We ran r2SCAN+rVV10 on double perovskite Ca2MnReO6 and found that its magnetization M is 0.00 μ_B/atom. We ran r2SCAN on Li2GaBO4 (C2221) and found that its magnetization M is 0.00 μ_B/atom.